First-principles data

Q: What does vdW-DF give for CsBrCl2 (No. 194) ((0001) biaxial strain, ε = +3%)?
A: The calculated lowest direct bandgap is 2.233 eV.